## orthorhombic InZn in No. 63, spin-orbit: if heavy
phonons alone in r2SCAN, at 300 K results
phonon-limited resistivity at 300 K in r2SCAN, with any correction for spin-orbit coupling: 10.31 μΩ cm
mean free path of electrons at 300 K in r2SCAN, with any correction for spin-orbit coupling: 9.5 nm

## orthorhombic Ga2PbO4 in No. 40
Boltzmann equation in r2SCAN+rVV10 results
share of the lattice thermal conductivity that is tunnelling between modes at 300 K by the Boltzmann equation in r2SCAN: 21.64 %
ratio of the best direction's lattice thermal conductivity to the worst's at 300 K by the Boltzmann equation in r2SCAN: 1.11
lattice thermal conductivity in its worst direction at 300 K by the Boltzmann equation in r2SCAN: 1.35 W/(m K)
mean width of the phonons, as a share of their frequency, at 300 K by the Boltzmann equation in r2SCAN: 4.38 %
mean lattice thermal conductivity at 300 K by the Boltzmann equation in r2SCAN: 1.44 W/(m K)
mean lattice thermal conductivity in r2SCAN with dispersion forces at 300 K in grains of 20 nm: 0.998 W/(m K)

## monoclinic GaK3O3 in No. 12
HSE06 results
net moment: 0.00 μB per atom

## tetragonal AgYTe2 in No. 113
full matrix elements in PBEsol, on HSE06's bands results
electron mobility from full matrix elements: 77 cm²/(V s)
hole mobility from full matrix elements: 110 cm²/(V s)

## orthorhombic Sr2Si in Pnma, temperature: 900, bands: hse06, doping: 20
Boltzmann transport at a constant relaxation time (r2SCAN's bands fitted to HSE06's, with spin-orbit coupling) results
Seebeck coefficient with 10²⁰ holes per cm³ at 900 K from the bands alone: 321 μV/K
conductivity mass with 10²⁰ holes per cm³ at 900 K: 1.63 mₑ
complexity factor with 10²⁰ holes per cm³ at 900 K: 1.2
peak power factor with holes at 900 K for 10 fs: 28.7 μW/(cm K²)
peak power factor with holes at 900 K for 10 fs along the best axis: 47.2 μW/(cm K²)
ratio of the best axis's peak power factor with holes at 900 K to the worst axis's at that doping: 2.9

## scheelite strontium tungstate
r2SCAN+U results
net moment: 0.00 μB per atom

## orthorhombic SnAg2Te2Se in No. 36
r²SCAN results
energy of formation: -0.19 eV per atom

## tetragonal CdHf2 in No. 139
r²SCAN results
shear modulus: 48 GPa
Young's modulus: 122 GPa

## tetragonal AgCoZr4 in No. 123
r²SCAN results
spin polarisation of the current, negative for the minority spin: 0.00 %
lowest plasma frequency of any direction: 1.90 eV
highest plasma frequency of any direction: 3.65 eV
resistivity times mean free path: 21.0 10⁻¹⁶ Ω m²
resistivity times mean free path, along the best axis: 15.7 10⁻¹⁶ Ω m²
resistivity times mean free path, along the worst axis: 65.3 10⁻¹⁶ Ω m²

## hexagonal Tl2Sr in No. 194, (10-13)-oriented surface
r2SCAN+rVV10 results
surface energy: 0.74 J/m²

## Sc4C2S in Cmcm
r²SCAN results
energy of formation: -1.09 eV per atom

## monoclinic Ta5TiC6 in No. 12
r2SCAN, from the optical spectrum results
plasma energy of the free electrons: 7.20 eV

## monoclinic Ge2TeSe in No. 11
r²SCAN results
shear modulus: 19 GPa
Young's modulus: 44 GPa

## rhombohedral MoW6 in No. 148
Ziman's formula (on r2SCAN's electron-phonon coupling, with PBEsol's spin-orbit correction) results
rise of the phonon-limited resistivity with temperature at 300 K in r2SCAN, with any correction for spin-orbit coupling: 0.372 % per K

## triclinic AlSO4F in No. 2
HSE06 results
computed least direct gap: 8.67 eV

## ceria (CeO2)
r2SCAN+U results
density: 7.11 g/cm³
energy above competing phases: -136 meV/atom
measured: density = 7132 kg/m³ (296 K)

## NbMoS4 in P-6m2
r²SCAN results
contrast of the reflectance between polarisations at 633 nm: 11 points

## monoclinic ZrS3 (zirconium trisulfide) in No. 11
r2SCAN+D4 results
volume: 21.1 Å³ per atom

## cubic AlRuCo2 in No. 225
r²SCAN results
net moment: 1.19 μB per atom

## monoclinic V2ScO6 in No. 8
r2SCAN+U with the gap of HSE06, with independent particles results
film's extinction coefficient k at 248 nm: 0.43
film's refractive index n at 248 nm: 2.60

## monoclinic Cr3AgO8 in No. 12
r2SCAN+U+rVV10 results
bulk modulus: 60 GPa

## orthorhombic Ga4K2O7 in No. 20
PBE0 results
net moment: 0.00 μB per atom

## hexagonal Ru3Cr in No. 194, (0001)-oriented surface
r²SCAN results
surface energy: 2.45 J/m²

## SbAsSe3 in P21/c
r2SCAN+rVV10 results
shear modulus: 13 GPa
Young's modulus: 33 GPa